compound & symmetry & theory & result \\
\hline
orthorhombic Ti$_{3}$RuPt$_{2}$Fe$_{3}$Al$_{3}$ & #44 & PBEsol & volumetric mass density 9.291 g/cm^3; mean nearest-neighbour (NN) spacing 2.547 Å; a 4.171 Å; b 12.52 Å; c 6.048 Å; mean interatomic distance between ruthenium and its 8 nearest neighbouring atoms 2.540 Å \\
trigonal CdZn$_{5}$S$_{3}$Te$_{3}$ & #156 & PET-OMAD-S (machine-learned potential) & C44 17.92 GPa; polycrystalline Poisson's ratio ν (Hill average) 0.322; longitudinal acoustic velocity (polycrystalline average) 4.034 km/s; aggregate shear-wave velocity V$_{S}$ 2.068 km/s; elastic Debye temperature θ$_{D}$ 237.8 K \\
YAgS2 & P3m1 & LDA & hole eff. mass (directional harmonic avg.) 0.532 m_0 \\
tetragonal ScZr$_{3}$Ge$_{2}$ & #115 & AM05 & theoretical band gap E$_{g}$ 0.00 eV \\